cubic RuPtP (F$\bar{4}$3m, #216) | r²SCAN (remark: without LO-TO splitting) | highest zone-center phonon 313 cm⁻¹